Crystal  Symmetry  Functional  Net magnetic moment [μB per atom]  experiment
Ag2 Ba5 Sn1  I4/mcm  DFT-r2SCAN  0.04  -
Nb  Im-3m  r2SCANh  0.00  -
Al2 Br8 Li1  C2/m  r2SCAN+rVV10  0.00  -
Ba1 Cu2 In1 S4  I-42m  DFT-r2SCAN  0.00  -
spinel iron chromium sulfide  Fd-3m  DFT-r2SCAN  0.29  saturation moment per atom = 0.227 μB (spinel)
Rb2 S3 Tc1  C2/m  r2SCAN+rVV10  0.00  -
Cr3 Mn1 O24 P6 Te2  P1  r2SCAN+U  0.19  -
O12 Y6 Zr1  R-3  DFT-r2SCAN  0.11  -
P3 Sr5  C2/m  r2SCAN+rVV10  0.00  -
K2 Na1 Np2 O7  Cmc2_1  DFT-r2SCAN  0.00  -
F12 Mo3 Rb2 Tl1  C2/m  r2SCAN+U  0.17  -
Cl5 Co1 Fr2  I4mm  r2SCAN+U+rVV10  0.25  -
MgCu2-type CePt2  -  B3LYP  0.35  -
La1 Rh1 Sr2  P4/nmm  DFT-r2SCAN  0.00  -
AgFeO4  P-1  r2SCAN+U  0.00  -
K6CuF12  R-3  DFT-r2SCAN  0.26  -
Mo1 Na1 O2  P2/c  r2SCAN+U  0.00  -
F6 K1 Rb2  Amm2  DFT-r2SCAN  0.00  -
Ba4AsP  P4/mmm  r2SCAN+rVV10  0.01  -
Bi1 Co1 La3  Cmmm  r2SCAN+rVV10  0.00  -
Al3 Ga1 La4  Pmm2  DFT-r2SCAN  0.00  -
Ce3 Na3 S8 U1  R-3m  r2SCAN+rVV10  0.33  -
Ba3 S2  R-3m  r2SCAN+rVV10  0.00  -
Ca4Ag  I-42d  DFT-r2SCAN  0.03  -